Computed values

Q: What does RPBE//rev-vdW-DF2 give for the step in which adsorbed CH2NC(CH3)NC and adsorbed O react to give adsorbed CHNC(CH3)NC and adsorbed OH on Ru(10-15) (remark: not checked against measurements)?
A: The reaction energy E_rxn, non-interacting separate adsorbates is 0.36 eV.

Q: What does r2SCAN on r2SCAN+rVV10 geometries give for a C atom (in a molecule with no bond to the surface; bonded to 3 H and O) of intact adsorbed MeOH on Si(100)-(2×1), with one OH and one H on each dimer, and every OH on the same side of the row (coverage 0.85 per nm²)?
A: The Bader charge on C in the ground state is 0.48 e, the Bader charge on C in the core-hole state, including the charge of the hole is -0.59 e and the Bader electrons gained by the adsorbate upon core-hole creation (overestimates the charge transfer) is 0.09.

Task: estimate the r2SCAN result for wz-AlN:Mg,Si with 16.7% Mg and 16.7% Si as percentages of all cation sites ((0001) film at 0% biaxial strain, one quasi-random Al32Mg8Si8N48 cell) (remark: not checked against measurements).
Answer: longitudinal acoustic velocity along c (open circuit) 10.73 km/s

Task: estimate the r2SCAN result for antipolar orthorhombic (Pbca) HfO2 with Al on 12.5% of the cation sites and compensating vacancies on 3.12% of the O sites, with the dopants clustered on neighbouring sites (stress-free, Hf28Al4O62 cell) (remark: not checked against measurements).
Answer: short lattice constant of the pseudocubic cell 4.964 Å, pseudocubic lattice parameter b_pc, with a_pc ≤ b_pc ≤ c_pc 4.998 Å and largest pseudocubic lattice parameter 5.196 Å

Task: estimate the r2SCAN + Boltzmann transport with electron-phonon scattering result for LuAu2In in Fm-3m (remark: this method missed its lab check; the phonons aren't converged).
Answer: phonon-limited electrical resistivity at 295 K 17.3 μΩ·cm and phonon-limited electron mean free path at 295 K, calculated as ρλ divided by the phonon-limited resistivity 6.31 nm

Q: What does DD-PBE0 on HSE06 geometries give for the point defect C_i in 4H-carborundum (4H polytype, charge 0, spin 1, about Cs symmetry)?
A: The total spin population on the C atoms is 1.60 electrons and the total spin population on the Si atoms is 0.40 electrons.

Task: estimate the r2SCAN result for F on O's site in amorphous Ga-Zn oxide (Ga:Zn = 2:1) (at an O site originally bonded to Ga at 1.86 Å, Ga at 1.92 Å, Ga at 2.02 Å) (remark: a learned potential made the glass; not checked against measurements; one site in one model).
Answer: energy change on filling the oxygen vacancy from ½F2 (charge 0 before and +1 after, Fermi level at the conduction band edge, negative if favourable) -4.87 eV and energy change on filling the oxygen vacancy from ½F2 (charge +2 before and +1 after, Fermi level at the conduction band edge, negative if favourable) -4.69 eV

Task: estimate the ωB97M-V//ωB97X-D3(BJ) result for the gas-phase dissociative ionization e⁻ + W(NtBu)2(NMe2)2 → W(NtBu)(NMe2)2⁺ + NtBu + 2 e⁻ (remark: not checked against measurements).
Answer: reaction threshold energy from thermochemistry at 0 K 11.04 eV

Task: estimate the r2SCAN + Landauer transport result for the Σ3 (112) symmetric tilt grain boundary about the [1-10] axis in CsCl-type RuAl, with an interstitial H (1.15 solute atoms per nm²) (remark: this method missed its lab check on pure metals' clean boundaries).
Answer: additional specific resistance due to the solute -0.019 fΩ m², specific resistance 0.636 fΩ m², mean electron reflection probability 46.4 % and Landauer conductance per unit area 0.7297 ×10¹⁵ S/m²

Task: estimate the r2SCAN+rVV10 result for the polar Pca2₁ phase of Hf0.5Zr0.5O2 with 18.8 cat.% Bi and compensating vacancies on 4.69% of O sites (stress-free, one quasi-random Hf13Zr13Bi6O61 cell) (remark: not checked against measurements).
Answer: average ion-clamped dielectric constant ε_∞ 5.17

Q: What does PBEsol + harmonic transition-state theory on rescaled r2SCAN geometries and vibrations give for Cl_i migration in tetragonal Al3Ru2 in I4/mmm (in the fastest direction, within the (001) plane) (remark: not checked against measurements; most of the impurity would be trapped at vacancies, so a measured diffusivity would be lower; reaching this path from the most stable site may cost more)?
A: The log10 of the diffusion coefficient in m²/s at 100 °C is -28.2, the log10 of the diffusion coefficient in m²/s at 400 °C is -18.4, the log10 of the diffusion coefficient in m²/s at 800 °C is -13.9, the apparent activation energy of the diffusion coefficient at 400 °C is 1.62 eV and the log10 D_0 (D_0 in m²/s, T = 400 °C) is -6.2.

Task: estimate the RPBE on rescaled rev-vdW-DF2 geometries result for the B_Co defect 4.1 Å beneath the Al/Co-terminated (110) surface of CoAl (remark: the same calculation in rev-vdW-DF2 missed its lab check on pure metals; run without spin, though it may be magnetic).
Answer: substitution energy of B for Co (B referenced to gas-phase BH3 minus 3/2 H2, Co to ferromagnetic bulk Co) 2.05 eV

Q: What does HSE06 ΔSCF on r2SCAN geometries give for the point defect V_Hf in monoclinic hafnium zirconate (HfZrO4) in Pc (polar orthorhombic phase, Hf and Zr in alternate (001) planes, charge -2, atom: Hf with 6 O at 2.01 to 2.22 Å, 3.9 Å from the defect) (remark: such values missed their lab check, which had only other elements; the frozen core may make Hf's shifts 10 to 20% too large)?
A: The change in hafnium 4f binding energy from its perfect-crystal value is -0.12 eV.

Q: What does ωB97X-D3(BJ) give for gaseous MoCpMe(CO)⁺ (doublet, cation of: carbonyl(cyclopentadienyl)(methyl)molybdenum)?
A: The methyl Hirshfeld spin population is 0.01 and the Hirshfeld spin on the bound CO is 0.02.

Task: estimate the harmonic transition-state theory on r2SCAN+rVV10//rev-vdW-DF2 result for the reaction cyclo[CH2CH2CH2CH2CH2CH2CH2CH2]* → cyclo[CH2CH2CH2CH2CH2CH2CH2CH]* + H* on Si-terminated IrSi(011) (axes b < a < c) (remark: the same calculation in rev-vdW-DF2 missed its lab check on barriers).
Answer: log₁₀ of the forward rate constant k_f (s⁻¹) at 200 °C 3.5, log₁₀ of the forward rate constant k_f (s⁻¹) at 300 °C 5.0, log₁₀ of the forward rate constant k_f (s⁻¹) at 400 °C 6.1, log10 of the backward rate constant in site⁻¹ s⁻¹ at 300 °C and unit coverages 0.0 and log10 of the reaction probability per incident gas molecule at 300 °C -5.1

Q: What does optB88-vdW//rev-vdW-DF2 give for IrCl* + H* → Ir* + HCl* over the Al/Ir-terminated IrAl (110) surface (remark: this method puts whole depositions too far uphill)?
A: The reaction energy E_rxn, non-interacting separate adsorbates is 1.87 eV.

Q: What does DD-RSH-CAM give for the point defect Cl_C in cubic carbon (C) in Fd-3m?
A: The nearest-neighbour Cl–C distance, charge state -1 is 1.71 Å, the off-center displacement of Cl (charge state -1) is 0.42 Å, the nearest-neighbour Cl–C distance, charge state -2 is 1.71 Å and the off-center displacement of Cl (charge state -2) is 0.47 Å.

Q: What does RPBE//rev-vdW-DF2 give for the carbon-depositing step CH2C* → CH2* + C* on mixed nickel/silicon-terminated NiSi(111) (remark: the saddle has no imaginary mode on a rigid slab)?
A: The reaction barrier measured from the adsorbed reactant is 2.24 eV.

Q: What does transition-state theory on ωB97M-V//PBE0-D3(BJ) give for the gas-phase reaction Ge(OMe)2 → GeH(OMe) + HCHO (remark: not checked against measurements; the saddle lies below the separated products)?
A: The log10 of the high-pressure-limit rate constant in s⁻¹ at 200 °C is -5.6, the log10 of the high-pressure-limit rate constant in s⁻¹ at 300 °C is -2.3 and the log10 of the high-pressure-limit rate constant in s⁻¹ at 400 °C is 0.1.

Q: What does rev-vdW-DF2 give for P in place of one Si atom 0.6 Å below the Si-terminated C54-TiSi2(111) surface (axes a < b < c) (remark: the clean surface is partly reconstructed)?
A: The signed vertical distance of P above the clean slab's top atoms is -0.52 Å, the off-site relaxation distance of phosphorus is 0.14 Å, the d_min(P–Si) is 2.38 Å, the d_min(P–Ti) is 2.41 Å, the Bader charge on P is -1.13 e and the maximum displacement of the host atoms is 0.16 Å.

Q: What does r2SCAN-D4//ωB97X-D3(BJ) give for the gas-phase dissociative electron attachment e⁻ + Ta(NtBu)F3 → Ta(NtBu)F2⁻ + F (remark: not checked against measurements)?
A: The reaction threshold energy from thermochemistry at 0 K is 5.28 eV.

Q: What does rev-vdW-DF2 give for W replacing one Ni atom at a depth of 0.7 Å in Ni-terminated δ-Ni2Si(100) (axes b < a < c)?
A: The signed vertical distance of W above the clean slab's top atoms is -0.75 Å, the off-site relaxation distance of tungsten is 0.54 Å, the d_min(W–Ni) is 2.40 Å, the d_min(W–Si) is 2.46 Å, the Bader charge on W is 0.43 e and the maximum displacement of the host atoms is 1.16 Å.

Task: estimate the r2SCAN+rVV10 result for AlCl3/β-Si3N4(10-10) with 4.5 NH2 and 4.5 NH per nm² (coverage 0.76 per nm², intact).
Answer: E_def,surf 1.39 eV, ΔE_def of the adsorbate 1.93 eV, interaction energy between the deformed adsorbate and the deformed surface -6.01 eV, E_c^nl contribution to E_ads -0.39 eV, change in zero-point energy upon adsorption 0.03 eV and ω_max of the adsorbate (harmonic) 496 cm-1

Task: estimate the HISS result for the O interstitial at the a-SiO2/a-InGaZnO4 interface, structural model 2 (1.1 Å into the amorphous InGaZnO4 from interface 2, bonded to 2 In + 1 Zn at charge +2, bonded to 2 In + 1 Zn at charge -2) (remark: one site in one model; the defect moves or rebonds away from this site; not converged with the cell's size; the same calculation in HSE06 missed its lab check).
Answer: effective correlation energy U (negative for negative-U behavior), charge state 0 1.04 eV and effective correlation energy U (negative for negative-U behavior), charge state -1 -0.66 eV

Task: estimate the ωB97M-V/C-PCM//B3LYP-D4 result for splitting of Si(CH3)(OH)2–OSi(OH)3 (a cluster mimicking low-k organosilica) at the Si–O bond by H3PO4 under aqueous conditions (3 further explicit waters, etchant at 1 mol/L, associative path) (remark: this method missed its lab check).
Answer: Δ‡G at 25 °C (greatest increase from the reactants or any preceding local minimum) 89.0 kJ mol⁻¹ and log₁₀(k_TST/s⁻¹) per bond (25 °C, [etchant] = 1 M) -2.8

Q: What does r2SCAN give for an In atom (bonded to 5 O; 3.63 Å from the defect) at interstitial H (charge +1; as a hydroxyl; nearest metals Ga at 2.4 Å, In at 2.7 Å, Ga at 2.8 Å, Ga at 3.0 Å and In at 3.2 Å) in amorphous ternary oxide containing indium and gallium in a mole ratio of 2 to 1 (remark: not checked against measurements; a learned potential made the glass; without the cell's charged background, about 0.2 eV higher per unit of positive charge; with the core hole its sign may differ)?
A: The initial-state chemical shift of the In 1s binding energy from its mean in the defect-free film is 0.26 eV and the initial-state contribution to the In 1s binding energy shift, referenced to the same atom with no defect present is 0.02 eV.

Task: estimate the r2SCAN+rVV10 result for the reaction Zr(CO)* + 4 F* → Zr vacancy + ZrF4(CO)(g) at a top Zr atom (originally bonded to 6 F) on β-ZrF4 (100) surface (1.54 nm² cell) (remark: not checked against measurements).
Answer: ΔE_des of the etch product 3.60 eV

Q: What does optB88-vdW//rev-vdW-DF2 give for the dissociation of CH2C* into CHC* and H* on the Si-terminated TiSi(210) surface (lattice parameters b < c < a) (remark: not checked against measurements)?
A: The reaction energy E_rxn, non-interacting separate adsorbates is 0.38 eV.

Task: estimate the PBEsol ΔSCF on r2SCAN+rVV10 geometries result for a C atom (bonded to 2 H and 2 C; one of 2 alike) of intact adsorbed trimethyl(pyrrolidino)silane on amorphous HfO2 surface at a coverage of 6.7 OH per nm² (coverage 0.84 per nm²) (remark: its lab check passed, but had no case like this; one small patch, and a learned potential made the glass).
Answer: C 1s XPS binding energy referred to the vacuum level of the surface before adsorption and calibrated to a single measured peak 289.50 eV

Task: estimate the r2SCAN+rVV10 result for an unsupported 5-cation-layer slab model of the (111) surface of cubic fluorite CeO2 (Fm-3m) (with 1 × (O replaced by 2 F) on each face per 51 Å² cell) (remark: not checked against measurements).
Answer: cation interlayer relaxation Δd_1,2 vs. bulk (counted from the surface inward, top and bottom averaged) -0.3 % and cation interlayer relaxation Δd_2,3 vs. bulk (counted from the surface inward, top and bottom averaged) 0.1 %

Q: What does PBE0-D3(BJ) on r2SCAN+rVV10 geometries give for the reaction Si-O + HCl → Si-Cl + H-O of one molecule with one Si-O bond in amorphous SiO2 with one OH group per six Si atoms (Si36O75H6 model) (at one 1.64 Å bond picked for a low transition state, with the attacked Si bonded to 4 O, and the leaving O to 2 Si at an angle of 125° to the bond) (remark: the same calculation in r2SCAN+rVV10 missed its lab check on reaction energies; the glass is a bond-switching model)?
A: The product-state energy with the free molecule plus empty glass as the zero of energy (negative = more stable) is 0.16 eV.

Q: What does PBEsol give for non-polar orthorhombic (Pbcn) HfO2 with W on 6.25% of the cation sites and compensating vacancies on 3.12% of the cation sites (stress-free, one quasi-random Hf29W2O64 cell) (remark: not checked against measurements)?
A: The short lattice constant of the pseudocubic cell is 4.941 Å, the pseudocubic lattice parameter b_pc, with a_pc ≤ b_pc ≤ c_pc is 5.142 Å and the largest pseudocubic lattice parameter is 5.608 Å.